Q: What does OFR2 give for Ag4InBi3Sb4 [Pm, monoclinic] (remark: doubtful: it relaxed to a cell whose proportions differ from the given one's by over 8%)?
A: The electronic density of states near the Fermi level (within about 0.4 eV) is 0.397 states/eV per atom.

Task: estimate the PET-OMAD-S+D3(BJ) (machine-learned potential) result for cubic perovskite SrTiO3 (shear strain of +2.25% between the [110] and [001] directions).
Answer: energy relative to the unstrained structure 2.091 meV/atom and shear stress τ 2.587 GPa

Q: What does MACE-MPA-0 (machine-learned potential) give for Hf2CrN3 [Immm]?
A: The average volume per atom is 10.8 A^3/atom.

Task: estimate the GAM result for K2Na2MgZn3P4 [Fmm2, orthorhombic] (uniaxial [100] strain of +3%).
Answer: average volume per atom 22.6 A^3/atom

Q: What does BEEF-vdW give for TiWGe2Si2 [F222, orthorhombic]?
A: The average volume per atom is 14.8 A^3/atom.

Task: estimate the HISS+SOC result for δ-HfN (uniaxial [111] strain of +2.4%).
Answer: electronic density of states near the Fermi level (within about 0.2 eV) 0.243 states/eV per atom, mean carrier speed at the Fermi energy 12.86 10⁵ m/s, energy relative to the unstrained structure 6.614 meV/atom and σ (uniaxial, tension positive) 7.990 GPa

Q: What does hybrid DFT (HSE06) give for Y2NBi [P4/nmm] (-2% biaxial strain in the (110) plane)?
A: The electronic density of states near the Fermi level (within about 0.2 eV) is 0.049 states/eV per atom, the energy relative to the unstrained structure is 11.70 meV/atom and the mean in-plane stress (negative in compression) is -4.228 GPa.

Q: What does CHGNet 0.3.0 (machine-learned potential) give for Ru2Co2Ni [P2/m, monoclinic] ((001)-plane biaxial strain: -1%)?
A: The energy relative to the unstrained structure is 3.220 meV/atom and the mean in-plane stress (negative in compression) is -4.135 GPa.